Simulation summary

When TiMo<sub>2</sub>Au(001) surface in P4/nmm is calculated with r2SCAN, the surface energy γ is 1.53 J m-2.
When Ba<sub>2</sub>PtAu<sub>2</sub>(010) surface in Cmcm is calculated with PBEsol, the surface energy γ is 0.28 J m-2.
When AlSbO<sub>4</sub>(121) surface in Pna2<sub>1</sub> is calculated with r2SCAN+rVV10 (remark: may be polar), the surface energy γ is 1.98 J m-2.
When Mg<sub>2</sub>RhCuSb<sub>2</sub>(001) surface in I-42d is calculated with r2SCAN+rVV10, the surface energy γ is 1.30 J m-2.
When RuCuAl<sub>2</sub>(110) surface in P4/mmm is calculated with r2SCAN, the surface energy γ is 1.79 J m-2.
We ran r2SCAN on Mg<sub>2</sub>NiPt(221) surface in Fm-3m and found that its surface energy γ is 1.56 J m-2.
When PdPtS<sub>2</sub>(121) surface in P4<sub>2</sub>/m is calculated with r2SCAN+rVV10, the surface energy γ is 1.19 J m-2.
When the (01-13) surface of Ta2B in P-3m1 is calculated with r2SCAN, the surface energy γ is 2.91 J m-2.
When AcI<sub>3</sub>(11-20) surface in P6<sub>3</sub>/m is calculated with r2SCAN+rVV10, the surface energy γ is 0.21 J m-2.
When the (11-28) surface of LiSr2AsSe in P63/mmc is calculated with r2SCAN+rVV10, the surface energy γ is 0.84 J m-2.
When the (001) surface of Cu<sub>9</sub>O<sub>8</sub>(O<sub>2</sub>) in P-1 is calculated with r2SCAN+U+rVV10, the surface energy γ is 0.62 J m-2.
We ran r2SCAN on the (321) surface of Ba4Zn4Ge19 in I-43m (remark: may be polar) and found that its surface energy γ is 0.88 J m-2.
We ran r2SCAN on BaNi<sub>2</sub>P<sub>4</sub>(121) surface in Immm (spin polarization neglected) and found that its surface energy γ is 0.65 J m-2.
When KLaTa<sub>2</sub>O<sub>7</sub>(110) surface in P4<sub>1</sub>22 is calculated with PBEsol, the surface energy γ is 0.96 J m-2.
We ran r2SCAN on the (100) surface of B2AsP in I-42d and found that its surface energy γ is 1.83 J m-2.
When the (0001) surface of YCuTe2 in P3m1 is calculated with r2SCAN+rVV10 (remark: may be polar), the surface energy γ is 0.41 J m-2.
When the (172) surface of SiBCP in Pmm2 is calculated with r2SCAN+rVV10 (remark: may be polar), the surface energy γ is 2.67 J m-2.
We ran r2SCAN+rVV10 on Cs<sub>2</sub>Rb<sub>2</sub>PdTe<sub>2</sub>Cl<sub>2</sub>(130) surface in Cmmm and found that its surface energy γ is 0.37 J m-2.
We ran r2SCAN on Fe<sub>2</sub>Ga<sub>3</sub>(01-11) surface in P-3m1 and found that its surface energy γ is 1.38 J m-2.
When CaYZn<sub>17</sub>(12-32) surface in R3m is calculated with r2SCAN, the surface energy γ is 1.17 J m-2.
We ran r2SCAN on Nd<sub>2</sub>Ru<sub>2</sub>Al<sub>2</sub>B(001) surface in I4/mmm and found that its surface energy γ is 0.70 J m-2.
When Zr<sub>3</sub>Re<sub>5</sub>Os(01-15) surface in R-3 is calculated with r2SCAN, the surface energy γ is 3.05 J m-2.
We ran r2SCAN on the (010) surface of Ga2S3 in Cmc21 and found that its surface energy γ is 0.35 J m-2.
When BaPtGaO(001) surface in P4/nmm is calculated with r2SCAN, the surface energy γ is 0.53 J m-2.